Simulation summary

crystal	symmetry	method	result
cubic InTlFr2Br6	Fm-3m, No. 225	r2SCAN+rVV10 shifted to the HSE06 gap	long-wavelength index of refraction 1.98; electronic dielectric constant 3.91; index of refraction n for 589 nm light 2.10; E_onset (direct absorption, α = 1/μm) 3.08 eV; calculated absorption onset relative to the band gap 0.78 eV; E_onset (direct absorption, α = 10/μm) 3.08 eV
monoclinic ZnAuNiLa2	P21/m, No. 11	r2SCAN	electric field gradient V_zz at Ni 7.91 ×10²¹ V/m²; asymmetry parameter of the electric field gradient at Ni 0.33; Ni NQCC (absolute value) 31.0 MHz; highest nuclear quadrupole resonance frequency of nickel 15.8 MHz; electric field gradient V_zz at Zn -2.81 ×10²¹ V/m²; asymmetry parameter of the electric field gradient at Zn 0.26
tetragonal InZn2Au2	P4/mbm, No. 127	r2SCAN	reflectance at 450 nm 81 %; reflectance at 550 nm 80 %; reflectance at 633 nm 81 %; reflectance at 650 nm 82 %
orthorhombic InCo2Mg2	Immm, No. 71	r2SCAN	free-carrier plasma frequency 3.56 eV; rms band velocity at the Fermi level 5.25 ×10⁵ m/s; product of electrical resistivity ρ and carrier mean free path λ 22.6 ×10⁻¹⁶ Ω m²; lowest Drude plasma frequency 1.20 eV; maximum plasma frequency 5.36 eV; resistivity scaling figure of merit ρλ for the best axis 10.5 ×10⁻¹⁶ Ω m²
triclinic InCuI3Br	P1, No. 1	r2SCAN+rVV10	occupied I 5p band centre relative to the VBM -2.54 eV; number of electrons in occupied 4p states per Br atom 5.4; occupied Br 4p band centre relative to the VBM -3.15 eV
orthorhombic AlScSe3	Ama2, No. 40	r2SCAN+rVV10	m_e* 0.98 m₀
MnRh4Al3	Pmmm	r2SCAN	magnetic polarization J 0.50 T; P(E_F) 23 %
monoclinic Lu4N2S3	C2/m, No. 12	r2SCAN shifted to the HSE06 gap	long-wavelength index of refraction 2.44; electronic dielectric constant 5.95; index of refraction n for 589 nm light 2.56; Δn (long-wavelength limit) 0.060; birefringence value (Δn) at λ = 589 nm 0.079; E_onset (direct absorption, α = 1/μm) 3.36 eV
orthorhombic UPb2SrO8	Cmmm, No. 65	HSE06	calculated direct band gap 2.19 eV; calculated SOC-corrected band gap 2.18 eV; calculated minimum vertical band gap in the presence of SOC 2.21 eV
monoclinic Na2OsO7	P21, No. 4	r2SCAN	average QTAIM charge of Na 0.90 e; average QTAIM charge of Os 2.90 e; average QTAIM charge of O -0.67 e
orthorhombic Pt2RuY5	Pbam, No. 55	r2SCAN	interband contribution to ε_2 at 3 eV 12; interband contribution to ε_2 at 5 eV 7.8
CuSc5Se8	F-43m	r2SCAN + SOC	split-off energy Δ_so 0.11 eV; energy separation of the spin-split valence bands 0.00 meV; spin splitting of the conduction band 0.00 meV